Computed values

CuAu-ordered InGaSb2 (space group P-4m2) | PET-OMat-S+D3(BJ) (machine-learned potential) | energy of mixing from InSb and GaSb in the F-43m structure 14.16 meV/atom